Within HSEsol, TaMoWAl (space group I4/mmm) is found to have a calculated bandgap of 0.00 eV. Within HSE06, a (010)-oriented KGeF3 surface (space group P2_1/m) (slab thickness = 11.2 Å) is found to have an ionisation energy of 6.79 eV.